Calculated properties

## interstitial H in amorphous In-Ge oxide (In:Ge = 5:1), 155-atom sample no. 3
HSE06 (relaxed in HSE06) results
remark: a learned potential made the glass; not checked against measurements; the RPA puts such levels lower in energy
transition level below conduction band (+1/-1, between each charge's most stable site, counting only the hydride at -1): -1.07 eV
transition level below conduction band (+1/-1, between each charge's most stable site): -0.66 eV

## amorphous indium gallium oxide (In:Ga = 3:1 in atomic ratio) with interstitial oxygen, averaged over sites
HSE06 (relaxed in HSE06) results
remark: a learned potential made the glass; not checked against measurements, and a related check on crystals missed
transition level below conduction band (0/-1): 0.16 eV

## Ru on N's site in free-standing monolayer h-BN
HSE06 results
remark: the conduction band edge is a weakly bound state; such values missed their lab check
transition level below conduction band (+1/0): 4.84 eV
transition level below conduction band (0/-1): 1.81 eV

## O_i in low-density a-InGaZnO4 (ρ = 5.24 g/cm³), site hosting a peroxide anion at net defect charge 0, cation–O distances 1.89 Å (Ga) and 2.11 Å (Zn) for one atom, 1.93 Å (Ga) and 2.18 Å (Zn) for the other
HSE06 (relaxed in HSE06) results
remark: a learned potential made the glass; not checked against measurements, and a related check on crystals missed; one site in one model; includes a lasting rearrangement of the glass; a lower form of another sort isn't counted
transition level below conduction band (-1/-2): 2.01 eV
transition level above valence band (-1/-2): 0.53 eV

## interstitial hydrogen in amorphous indium silicon zinc oxide (In:Si:Zn = 3:1:2), independent structural model 2 with 145 atoms
r2SCAN results
remark: a learned potential made the glass; not checked against measurements; the RPA puts such levels lower in energy
transition level below conduction band (+1/-1, between each charge's most stable site, counting only the hydride at -1): -0.90 eV
transition level below conduction band (+1/-1, between each charge's most stable site): -0.79 eV

## interstitial hydrogen in amorphous indium tin zinc oxide (In:Sn:Zn = 1:1:1), averaged over sites
HSE06 results
remark: a learned potential made the glass; not checked against measurements; the RPA puts such levels lower in energy; some of its traps are shallow in r2SCAN, and may ionise in a larger cell
transition level below conduction band (+1/-1): -0.91 eV
transition level below conduction band (+1/-1, after any downhill hop at each charge): -0.94 eV

## sinoite (disilicon dinitride oxide), Al interstitial (Al(i))
DD-RSH-CAM results
remark: a lower state may be missing; the host's gap may be too wide; this method missed its lab check
transition level below conduction band (-2/-3): 1.41 eV

## interstitial oxygen in amorphous indium gallium zinc oxide (In:Ga:Zn = 2:1:2), at a site where it rests at charge 0 as a peroxide ion, with O bonded to Ga at 1.97 Å, In at 2.24 Å, and O bonded to Zn at 1.98 Å, Zn at 2.00 Å, Zn at 2.43 Å
DD-PBE0 results
remark: a learned potential made the glass; not checked against measurements, and a related check on crystals missed; one site in one model; a lower form exists; includes a lasting rearrangement of the glass
transition level below conduction band (0/-2): 1.18 eV
transition level above valence band (0/-2): 1.89 eV

## O_i in a-In2O3, site hosting a peroxo group at defect charge 0, one O bound to two In (2.15, 2.40 Å) and the other to three In (2.20, 2.23, 2.26 Å)
r2SCAN results
remark: a learned potential made the glass; not checked against measurements, and a related check on crystals missed; a single hole may be bound too weakly; one site in one model; a lower form of another sort isn't counted; the holes would rather be in the valence band
transition level below conduction band (-1/-2): 1.10 eV
transition level above valence band (-1/-2): -0.15 eV

## GeSi3 (P-4m2), Cr on Si's site, an ordered alloy, on the 2g site with 2 Si + 2 Ge neighbours at a mean 2.38 Å
DD-RSH-CAM results
remark: less sure for a partly filled d or f shell; this method missed its lab check
transition level below conduction band (0/-1): 0.22 eV

## amorphous tin zinc oxide (Sn:Zn = 1:2 in atomic ratio) with interstitial hydrogen, independent structural model 1 with 154 atoms
r2SCAN results
remark: a learned potential made the glass; not checked against measurements; the RPA puts such levels lower in energy; the trap may ionise in a larger cell
transition level below conduction band (+1/-1, between each charge's most stable site): -0.70 eV

## F dopant at the O site of amorphous In-Ga-O with cation ratio In:Ga = 1:1, at a host O position coordinated by Ga (1.82 Å), In (2.03 Å) and Ga (2.11 Å) before substitution
DD-PBE0 results
remark: a learned potential made the glass; not checked against measurements; one site in one model; one of its charges may have a lower form; the ion has left its site, so it's more like an interstitial near a neutral vacancy; includes a lasting rearrangement of the glass
transition level below conduction band (+1/-1): -0.13 eV

## interstitial oxygen in amorphous indium gallium zinc oxide (In:Ga:Zn = 4:1:1), at a site where it rests at charge 0 as a peroxide ion, with O bonded to Zn at 2.08 Å, In at 2.16 Å, and O bonded to In at 2.18 Å, In at 2.31 Å, Zn at 2.36 Å
HSE06 (relaxed in HSE06) results
remark: a learned potential made the glass; not checked against measurements, and a related check on crystals missed; the RPA puts such levels lower in energy; one site in one model
transition level below conduction band (0/-2): 0.59 eV

## amorphous gallium zinc oxide (Ga:Zn = 2:1 in atomic ratio) with interstitial oxygen, at a site where it rests at charge 0 as a peroxide ion, with O bonded to Ga at 1.90 Å, and O bonded to Zn at 2.05 Å, Zn at 2.08 Å, Ga at 2.19 Å
DD-PBE0 results
remark: a learned potential made the glass; not checked against measurements, and a related check on crystals missed; a single hole may be bound too weakly; one site in one model; includes a lasting rearrangement of the glass
transition level below conduction band (0/-1): 1.56 eV
transition level below conduction band (-1/-2): 2.13 eV
transition level above valence band (0/-1): 2.94 eV
transition level above valence band (-1/-2): 2.37 eV

## interstitial oxygen in amorphous indium gallium zinc oxide (In:Ga:Zn = 1:3:6), site where the 0 charge state forms a peroxide anion, one O coordinated to three Zn at 1.92, 1.95 and 2.24 Å, the other to two Zn at 1.98 and 2.10 Å
r2SCAN results
remark: a learned potential made the glass; not checked against measurements, and a related check on crystals missed; the RPA puts such levels lower in energy; one site in one model; includes a lasting rearrangement of the glass
transition level below conduction band (0/-2): 1.26 eV

## interstitial H in amorphous In-W oxide (In:W = 14:1), 156-atom sample no. 5
HISS results
remark: a learned potential made the glass; not checked against measurements
transition level below conduction band (+1/-1, between each charge's most stable site, counting only the hydride at -1): -0.88 eV
transition level below conduction band (+1/-1, between each charge's most stable site): -0.44 eV